DFT results

| Crystal | Symmetry | Case | Method | Remark | Result | lab value |
|---|---|---|---|---|---|---|
| lonsdaleite (C) | #194 | -4.5% biaxial strain in the (10-10) plane | HSEsol | - | theoretical VBM–CBM gap 3.77 eV | unstrained C (diamond, Fd-3m): band gap 5.5 eV (bulk) |
| tetragonal GeSb<sub>2</sub>Te<sub>4</sub> | #119 | - | r2SCAN+rVV10 | doubtful: it includes the strain energy of another functional's geometry | formation energy per atom 0.01 eV atom⁻¹ | GeSb2Te4 (layered tetradymite-like, R-3m): formation enthalpy -79.14 kJ/mol (298 K, silver-saturated, extrapolated from 455-505 K, EMF of galvanic cells) |
| rhombohedral PbZnS<sub>2</sub> | #160 | - | GGA-PBEsol | - | mass density 5.493 g/cm³; mean nearest-neighbour (NN) spacing 2.442 Å; lattice constant a 3.879 Å; c 23.43 Å; average distance from the S site to its first coordination shell 2.497 Å | - |
| orthorhombic MgMnSSe | #25 | - | PW91+U | not the ground state | net magnetization 1.25 μB/atom | - |
| HfZrSe4 | - | sheet, +3% uniaxial strain along a shortest lattice vector | LDA | doubtful: the gap is so narrow that the bands may be inverted | hole eff. mass (directional harmonic avg.) 0.148 m_0 | - |
| Ga5PSb4 | R3m | - | PET-OMAD-S (machine-learned potential) | - | atomic volume 26.7 Å³/atom | - |
| BiSbSeTe2 | - | sheet | PBE+D3(BJ) | - | theoretical VBM–CBM gap 0.56 eV | - |
| Mn2NiO3 | P-3m1 | - | PET-OMat-S (machine-learned potential) | - | C44 69.68 GPa; ν<sub>VRH</sub> 0.292; longitudinal acoustic velocity (polycrystalline average) 6.776 km/s; transverse sound velocity v<sub>t</sub> of the polycrystalline aggregate 3.670 km/s; Debye characteristic temperature from elastic data 552.0 K | - |